Computed values

Ti2NbN3 [C2/m], C2/m order with 44% unlike pairs by r2SCAN meta-GGA → formation energy -1.68 eV per atom
LiScNbS4 [P2/m] by DFT (PBEsol) → formation energy -1.43 eV per atom
PbZnSSe [R3m] by vdW-DF-cx → formation energy -0.64 eV per atom
hexagonal LiBaP [P-62m] by DFT-LDA → formation energy -0.91 eV per atom
Pb7S6Se [R3m] by MS2 (remark: doubtful: it includes the strain energy of another functional's geometry) → formation energy -0.30 eV per atom
RuSTe [Cm] by r2SCAN meta-GGA (remark: doubtful: it includes the strain energy of another functional's geometry) → formation energy -0.29 eV per atom
cubic ZnCo₂Ge [Fm-3m] by MACE-MPA-0 (machine-learned potential) → formation energy -0.14 eV per atom
monoclinic Cu₂InAlO₄ [P2/m] by SevenNet-0+D3(BJ) (machine-learned potential) → formation energy -1.59 eV per atom
cubic Cd₂TiSiO₆ [Fm-3m] by r2SCAN meta-GGA → formation energy -2.26 eV per atom
triclinic GaInSiGeO₇ [P1] by DFT-LDA (remark: doubtful: it includes the strain energy of another functional's geometry) → formation energy -2.31 eV per atom
hexagonal TaP [P-6m2] by r2SCAN meta-GGA → formation energy -1.01 eV per atom
tetragonal K₂TaNbO₆ [P4/mmm] by DFT (PBEsol) → formation energy -2.70 eV per atom
tetragonal BaSrTi₂O₆ [P4/mmm] by SCAN (remark: doubtful: it includes the strain energy of another functional's geometry) → formation energy -3.52 eV per atom
cubic LiPdIn₂ [Fm-3m] by WC → formation energy -0.47 eV per atom
CuPt-ordered Ga₀.₅Al₀.₅As by DFT-LDA → formation energy -0.22 eV per atom
MnRh3Pd3P4 [Amm2] by DFT (PBE) → formation energy -0.53 eV per atom
orthorhombic Cs₂Au₂I₃Cl₃ [Fmm2] by DFT (PBEsol) (remark: doubtful: it includes the strain energy of another functional's geometry) → formation energy -0.98 eV per atom
hexagonal PtSb [P6₃/mmc], initialized in the wurtzite phase by r2SCAN meta-GGA → formation energy -0.23 eV per atom
monoclinic ordered Ba₀.₂₅Sr₀.₇₅F₂ [C2/m] by PET-MAD-S 1.6 (machine-learned potential) → formation energy -4.25 eV per atom
orthorhombic ScTaO₄ [Cmmm] by MACE-MPA-0+D3(BJ) (machine-learned potential) → formation energy -3.37 eV per atom
HfZr3Si4 [Pm] by DFT (PBEsol) (remark: doubtful: it includes the strain energy of another functional's geometry) → formation energy -1.01 eV per atom
trigonal MgZn₂O₃ [P3m1], P3m1 ordering, 17% unlike pairs by DFT-LDA → formation energy -2.00 eV per atom
trigonal ordered Hg₀.₅Zn₀.₅S [P3m1] by PET-OMAD-S (machine-learned potential) → formation energy -0.47 eV per atom
tetragonal Ba₃Zr₂Te₇ [I4/mmm] by SevenNet-0 (machine-learned potential) → formation energy -1.31 eV per atom